- O vacancy with 2 added H atoms near the amorphous La₂O₃/amorphous SiO₂ interface, 0.5 Å into the a-La₂O₃ from interface 1: r2SCAN (remark: one site in one model; a metastable level in HSE06; its depth differs with its charge; the same calculation in HSE06 missed its lab check) +1/0 trap level above the valence band edge of amorphous La₂O₃ 1.43 eV
- H_i point defect near the interface of a-La₂O₃ on a-HfO₂, distance to interface 2 = 5.3 Å, in a-La₂O₃, local coordination 1 La + 1 O at q = +1, 3 La at q = -1: r2SCAN (remark: one site in one model; a metastable level in HSE06; includes a wider rearrangement of the stack; the H stays a proton, with its electrons on the stack's own atoms; the same calculation in HSE06 missed its lab check) +1/0 trap level above the valence band edge of amorphous La₂O₃ 3.53 eV, 0/-1 trap level above the valence band edge of amorphous La₂O₃ 0.95 eV